Sr6P2NBr3 (space group C2/m) by DFT-HSE06 -> calculated minimum direct energy gap 2.42 eV, calculated electronic band gap E_g with SOC included 2.35 eV